Calculated properties

PBEsol predicts that a neutral missing palladium atom (next to 9 Pd and 3 Pt) in Pt2Pd5 (C2/m) (supercell size: 28 atoms, chemical potential limit: Pd-rich) has a formation energy E_f of 1.40 eV.
WC predicts that a neutral La interstitial in La2RhNi3Si4 (P-4m2) (30-atom cell, from the pure elements) (remark: doubtful: it includes the strain energy of another functional's geometry) has a formation energy E_f of 4.68 eV.
PBEsol predicts that a neutral missing scandium atom (next to 4 Pt and 4 Ru) in Sc3Ru2Pt (P-3m1) (pure-element reservoirs, 36-atom supercell) has a formation energy E_f of 4.54 eV.
PBEsol predicts that a neutral Rh-on-Ca antisite in Ca2RhZn3 (R-3m) (24-atom cell, from the pure elements) has a formation energy E_f of 0.39 eV.
PBEsol predicts that a neutral missing tellurium atom (site 1 of 4) in ordered W0.25Mo0.75STe (Cm) (pure-element reservoirs, 24-atom supercell) (remark: doubtful: it includes the strain energy of another functional's geometry) has a formation energy E_f of 2.11 eV.
SevenNet-l3i5 (machine-learned potential) gives neutral nitrogen in an interstitial position in Ta2W3Mo2 (C2/m) (pure-element reservoirs, 28-atom supercell) a formation energy E_f of -0.05 eV.
LDA gives a neutral missing palladium atom in PdTe4 (P-1) (supercell size: 30 atoms, chemical potential limit: Pd-rich) (remark: doubtful: it includes the strain energy of another functional's geometry) a formation energy E_f of 1.69 eV.
rSCAN gives a neutral Ga interstitial in Ga2PSb (P1) (24-atom cell, from the pure elements) (remark: doubtful: it includes the strain energy of another functional's geometry) a formation energy E_f of 2.49 eV.
PET-MAD-S 1.6 (machine-learned potential) gives a neutral Nb-on-Au antisite in Nb2VAu2 (I4/mmm) (25-atom cell, from the pure elements) a formation energy E_f of 0.96 eV.
r2SCAN+SOC predicts that a neutral lanthanum antisite on the scandium site in La2Sc2Ge2N (I4/mmm) (pure-element reservoirs, 35-atom supercell) (remark: doubtful: it includes the strain energy of another functional's geometry) has a formation energy E_f of 1.75 eV.
LDA gives a neutral missing gallium atom (site 2 of 2) in ordered Ga0.375Al0.625As (Pmm2) (pure-element reservoirs, 64-atom supercell) (remark: doubtful: it includes the strain energy of another functional's geometry) a formation energy E_f of 3.90 eV.
PBEsol gives a neutral missing gadolinium atom in MgZn2-type GdOs2 (supercell size: 36 atoms, chemical potential limit: Gd-rich) a formation energy E_f of 3.92 eV.
r2SCAN predicts that a neutral ruthenium antisite on the aluminum site (site 2 of 3) in Ru2CoNi2Al3 (R3m) (pure-element reservoirs, 32-atom supercell) has a formation energy E_f of 2.83 eV.
TPSS gives a neutral Al-on-Ga antisite in In2GaAlN4 (P-42m) (32-atom cell, from the pure elements) (remark: doubtful: it includes the strain energy of another functional's geometry) a formation energy E_f of -1.93 eV.
vdW-DF-C09 gives a neutral zinc antisite on the copper site (14-fold site) in TaCu3Zn2 (P4/mmm) (pure-element reservoirs, 24-atom supercell) (remark: doubtful: it includes the strain energy of another functional's geometry) a formation energy E_f of 0.06 eV.
r2SCAN+SOC predicts that a neutral missing yttrium atom (next to 4 Bi and 2 S) in Y5Bi4S (I4/m) (pure-element reservoirs, 30-atom supercell) (remark: doubtful: it includes the strain energy of another functional's geometry) has a formation energy E_f of 2.12 eV.
WC gives a neutral H interstitial in Ti5P3 (P63/mcm) (32-atom cell, P-rich) (remark: doubtful: it includes the strain energy of another functional's geometry) a formation energy E_f of -0.56 eV.
BEEF-vdW gives a neutral vanadium antisite on the silicon site (site 6 of 6) in V2Co3NiSi6 (R3m) (pure-element reservoirs, 36-atom supercell) (remark: doubtful: it includes the strain energy of another functional's geometry) a formation energy E_f of 1.92 eV.
r2SCAN gives a neutral rhodium antisite on the phosphorus site in La3Rh9P2 (P-3m1) (pure-element reservoirs, 28-atom supercell) a formation energy E_f of 5.00 eV.
HSE06 gives a neutral missing phosphorus atom (next to 5 Co and 1 Ni) in Co3NiP4 (Pm) (pure-element reservoirs, 32-atom supercell) (remark: doubtful: it includes the strain energy of another functional's geometry) a formation energy E_f of 1.06 eV.
HSE06 predicts that a neutral missing copper atom (site 3 of 3) in TiCu7Al5 (C2) (pure-element reservoirs, 26-atom supercell) (remark: doubtful: it includes the strain energy of another functional's geometry) has a formation energy E_f of 1.14 eV.
PBEsol gives a neutral Sn vacancy (site 3 of 4) in Si5GeSn4 (Imm2) (30-atom cell, from the pure elements) a formation energy E_f of 2.88 eV.
r2SCAN+D3(BJ)-ATM gives a neutral missing calcium atom (next to 6 Ca, 2 Sn and 6 Zn) in Ca6Zn5Sn (Immm) (pure-element reservoirs, 24-atom supercell) a formation energy E_f of 1.58 eV.
PBEsol gives a neutral missing tellurium atom (site 5 of 5) in MgZn5SeTe5 (P3m1) (pure-element reservoirs, 36-atom supercell) a formation energy E_f of 3.21 eV.
PBEsol gives a neutral missing nickel atom (next to 6 Ga and 4 Ni) in ScNi5Ga7 (C2) (pure-element reservoirs, 26-atom supercell) a formation energy E_f of 1.53 eV.
r2SCAN+rVV10 gives a neutral missing cobalt atom (next to 8 Co and 4 Cu) in Co5NiCu2 (Pmm2) (pure-element reservoirs, 32-atom supercell) (remark: doubtful: it includes the strain energy of another functional's geometry) a formation energy E_f of 1.58 eV.
PBEsol gives a neutral missing barium atom in Ba2Ir3O8 (C2/m) (pure-element reservoirs, 26-atom supercell) a formation energy E_f of 5.61 eV.
PBEsol gives a neutral missing lanthanum atom in La4Rh3 (I-43d) (supercell size: 28 atoms, chemical potential limit: La-rich) a formation energy E_f of 2.61 eV.
HSE06 gives a neutral antimony antisite on the silver site in FrRb2Ag3Sb2 (R-3m) (pure-element reservoirs, 32-atom supercell) (remark: doubtful: it includes the strain energy of another functional's geometry) a formation energy E_f of 1.44 eV.
mBEEF gives a neutral Pd vacancy (11-fold site) in MgPd5Ga (P4/mmm) (28-atom cell, from the pure elements) (remark: doubtful: it includes the strain energy of another functional's geometry) a formation energy E_f of 1.19 eV.
vdW-DF predicts that a neutral missing tantalum atom (site 2 of 3) in Ta3WMo8 (P1) (pure-element reservoirs, 24-atom supercell) (remark: doubtful: it includes the strain energy of another functional's geometry) has a formation energy E_f of 3.35 eV.
r2SCAN+rVV10 gives neutral oxygen in an interstitial position in ordered Ti2Ga0.5Al0.5N (P-6m2) (pure-element reservoirs, 32-atom supercell) (remark: doubtful: it includes the strain energy of another functional's geometry) a formation energy E_f of -3.54 eV.